Compound; Symmetry; System; Functional; Result
B2 nickel monoaluminide; Pm-3m; -; MS-PBEl; DOS near EF (about ±0.4 eV) 0.421 states/eV per atom
Hg8MgCdSe8Te2; C2; -; SOGGA11; "directional harmonic mean hole mass ⟨1/mh*⟩⁻¹ 0.151 m_0; Hg4CdSe4Te–Hg4MgSe4Te mixing energy (Imm2 endmembers as reference) 0.093 meV atom⁻¹"
Y2CdSe4; I41/amd; Cl substituting for Se, 1 in 16; PBEsol; "lattice parameter a 8.228 Å; unit-cell parameter c 11.60 Å; average distance from the dopant site to its 4 nearest neighbors 2.935 Å; volumetric strain based on volume per atom 0.244 %"
Zr2Ti3Ni2; C2/m; Ag_Ni center, sublattice concentration 1/8; PBEsol; energy of substitution 1.4 eV